Simulation summary

monoclinic SnSiGe2 (space group Cm); MACE-MPA-0 (machine-learned potential); V/N: 25 Å^3/atom
HfZrS4 (space group C2/m); PBE+D3(BJ); distance from hafnium to the closest atom in its first coordination shell: 2.534 Å; longest Hf bond length in the first coordination shell: 2.538 Å
rhombohedral Mg2SnGeO6 (space group R3); HSE06@PBE; calculated direct band gap: 4.724 eV
TiPBr, atomically thin sheet, +1.5% in-plane uniaxial strain perpendicular to the shortest lattice vector; optB88-vdW (remark: doubtful); near-Fermi-level density of states (DOS, window half-width ≈ 0.2 eV): 0.163 states/eV per atom